Computed values

| Crystal | Symmetry | Case | Functional | Result |
|---|---|---|---|---|
| Sr₂AgO₂Br | R3̄m, #166 | (112̄0) surface plane, 6.0 Å thick film | HSE12s | calculated minimum direct band gap 3.267 eV |
| Ba₂AgO₃ | Immm, #71 | point defect Sb_{Ag}, 1 out of 5 | GGA-PBEsol | density of states N(E) averaged over approximately EF ± 0.4 eV 0.112 states/eV per atom |